## SiO2(101) surface (α-cristobalite) bearing 4.9 OH/nm² as single silanols, reaction O-AlMeCl* + H2O + H2O → O-AlCl(OH)* + CH4 + H2O (co-reactant's ligand exchange; following O-H* + AlMe2Cl → O-AlMeCl* + CH4; the grafted Al is bonded to one O and one OH of the surface), periodic surface cell, 1.63 nm²
RPBE//r²SCAN+rVV10 results
remark: not checked against measurements
coadsorption energy Eco-ads of both molecules before they react, negative if bound: -1.11 eV
overall reaction energy, from separated reactants to separated products: -0.63 eV
reaction energy for the lowest-energy site found, between separated reactants and separated products: -1.50 eV
energy of reaction from isolated reactants to adsorbed products, before any product desorbs: -1.84 eV
desorption energy E_des of both volatile products: 1.21 eV